At the SevenNet-l3i5+D3(BJ) (machine-learned potential) level, CdHgSeTe [R3m] (biaxially strained by +3% in the (0001) plane) shows an E_strain of 12.35 meV/atom and a half-trace of the in-plane stress tensor (compression negative) of 2.037 GPa.
At the DFT-PBEsol level, In₅GaAs₂Sb₄ [C2] (biaxially strained by +3% in the (001) plane) shows an E_strain of 13.43 meV/atom and a half-trace of the in-plane stress tensor (compression negative) of 2.233 GPa.
According to SevenNet-0 (machine-learned potential), LaAg₂GeSi [I4mm] (biaxially strained by -1.2% in the (001) plane) has an E_strain of 1.913 meV/atom and a half-trace of the in-plane stress tensor (compression negative) of -1.280 GPa.
At the DFT-r2SCAN level, α-Ge₃N₄ (biaxially strained by +1.2% in the (112̄0) plane) shows an E_strain of 3.934 meV/atom and a half-trace of the in-plane stress tensor (compression negative) of 4.207 GPa.
At the DFT-PBEsol level, L12 Ag₃In (+3.6% shear, axes [110] and [001]) (remark: doubtful) shows an E_strain of 1.264 meV/atom.
At the Stillinger-Weber (force field) level, Cd₂Zn₃SSe₄ [R3m] (-4.5% (112̄0) biaxial strain, out-of-plane dimension fixed) shows an E_strain of 50.35 meV/atom and a half-trace of the in-plane stress tensor (compression negative) of -8.294 GPa.
At the GAM level, Ga₃AlAs₃Sb [R3m] (+3.6% shear, axes [0001] and [11̄00]) (remark: doubtful: the pseudopotential, basis or grid may have caused an error) shows an E_strain of 3.842 meV/atom.
According to DFT (LDA), LiInTe₂ [P3̄m1] (uniaxial [112̄0] strain of +1.5%) has an E_strain of 0.834 meV/atom and a stress along the uniaxial loading direction (positive for tension) of 0.758 GPa.
According to HISS, YPdP [P6₃/mmc] (biaxially strained by +3% in the (0001) plane) has an E_strain of 31.88 meV/atom and a half-trace of the in-plane stress tensor (compression negative) of 8.597 GPa.
At the DFT-r2SCAN level, ZnCdSn₂P₃As [P1] (biaxially strained by +2% in the (001) plane) shows an E_strain of 5.499 meV/atom and a half-trace of the in-plane stress tensor (compression negative) of 1.743 GPa.
According to PBE0, BaCu₂GeSe₄ [I222] (biaxially strained by -0.75% in the (001) plane) has an E_strain of 0.604 meV/atom and a half-trace of the in-plane stress tensor (compression negative) of -0.493 GPa.
At the rev-vdW-DF2 level, ordered Mg₀.₅Hg₀.₅O [R3̄m] (uniaxial [0001] strain of +1.2%) shows an E_strain of 2.187 meV/atom and a stress along the uniaxial loading direction (positive for tension) of 4.455 GPa.
According to PET-MAD-S 1.6 (machine-learned potential), delafossite ScCuO2 [R-3m] (-3.6% uniaxial strain along [0001], other dimensions held) has an E_strain of 22.05 meV/atom and a stress along the uniaxial loading direction (positive for tension) of -15.81 GPa.
At the optB86b-vdW level, Be₂Hg₂STe₃ [Pmm2] (biaxially strained by -2% in the (001) plane) shows an E_strain of 4.434 meV/atom and a half-trace of the in-plane stress tensor (compression negative) of -1.365 GPa.
According to DFT-PBEsol, ε-In₂S₃ (biaxially strained by -2% in the (112̄0) plane) has an E_strain of 6.247 meV/atom and a half-trace of the in-plane stress tensor (compression negative) of -2.324 GPa.
According to PET-MAD-S 1.6 (machine-learned potential), Cs3TlF4 [R3m] (-2% biaxial strain in the (0001) plane) has an E_strain of 2.234 meV/atom and a half-trace of the in-plane stress tensor (compression negative) of -0.676 GPa.
According to vdW-DF-C09, zinc-blende GaSb [F-43m] (+2.25% shear strain between [110] and [001]) has an E_strain of 1.579 meV/atom and a shear stress σs of 0.817 GPa.
According to MACE-MPA-0+D3(BJ) (machine-learned potential), K2NiF4-type Ca₂SiO₄ (uniaxial [110] strain of +2.4%) has an E_strain of 5.489 meV/atom and a stress along the uniaxial loading direction (positive for tension) of 6.662 GPa.
According to DFT-PBEsol, LiCuGa₂Se₄ [I4̄2m] (uniaxial [100] strain of -0.5%) has an E_strain of 0.069 meV/atom and a stress along the uniaxial loading direction (positive for tension) of -0.199 GPa.
According to DFT-r2SCAN, MgZrN₂ [R3̄m] (+2% (0001) biaxial strain, out-of-plane dimension fixed) has an E_strain of 14.64 meV/atom and a half-trace of the in-plane stress tensor (compression negative) of 10.11 GPa.
At the PET-OMat-S (machine-learned potential) level, YScC [P2/m] (uniaxial [010] strain of +1.6%) shows an E_strain of 2.085 meV/atom and a stress along the uniaxial loading direction (positive for tension) of 2.005 GPa.
According to MACE-MPA-0 (machine-learned potential), Ca₂SnF₈ [C2/m] (+1.5% shear, axes [010] and [001]) has an E_strain of 0.160 meV/atom and a shear stress σs of 0.232 GPa.
According to GFN1-xTB (tight binding), β-Ga₂O₃ [C2/m] (biaxially strained by -2% in the (001) plane) has an E_strain of 7.093 meV/atom and a half-trace of the in-plane stress tensor (compression negative) of -5.234 GPa.
According to HISS, D022 VAl₃ (biaxially strained by +1% in the (110) plane) has an E_strain of 3.113 meV/atom and a half-trace of the in-plane stress tensor (compression negative) of 3.433 GPa.
According to DFT (LDA), HgInPTe [R3m] (biaxially strained by +3% in the (101̄0) plane) has an E_strain of 14.81 meV/atom and a half-trace of the in-plane stress tensor (compression negative) of 2.683 GPa.
At the SevenNet-0+D3(BJ) (machine-learned potential) level, TiSnPtS₆ [R3] (biaxially strained by +1.2% in the (0001) plane) (remark: doubtful: it relaxed to a cell whose proportions differ from the given one's by over 8%) shows an E_strain of 1.948 meV/atom and a half-trace of the in-plane stress tensor (compression negative) of 1.359 GPa.
According to rigid-ion Morse (force field), rock-salt CaO [Fm-3m] (+1.8% shear strain between [110] and [001]) has an E_strain of 0.627 meV/atom and a shear stress σs of 0.821 GPa.
According to r²SCAN+D3(BJ)-ATM, Y₂SiMoO₈ [I4̄] (biaxially strained by -1.2% in the (001) plane) has an E_strain of 3.675 meV/atom and a half-trace of the in-plane stress tensor (compression negative) of -4.321 GPa.
According to PET-OMat-S (machine-learned potential), GaAl₂PAs₂ [I4̄m2] (biaxially strained by +2.4% in the (001) plane) has an E_strain of 8.696 meV/atom and a half-trace of the in-plane stress tensor (compression negative) of 2.498 GPa.
According to r²SCAN+D4, Rb₂Ca₂SbBi [P4mm] (uniaxially strained by +3% along [100], zero transverse strain) has an E_strain of 4.462 meV/atom and a stress along the uniaxial loading direction (positive for tension) of 1.127 GPa.
At the PET-OMAD-S+D3(BJ) (machine-learned potential) level, BeTe [F4̄3m] (biaxially strained by +0.5% in the (111) plane) shows an E_strain of 0.460 meV/atom and a half-trace of the in-plane stress tensor (compression negative) of 0.707 GPa.
According to DFT (LDA), TiO₂(B) [C2/m] (uniaxial [001] strain of +1.5%) has an E_strain of 1.763 meV/atom and a stress along the uniaxial loading direction (positive for tension) of 3.253 GPa.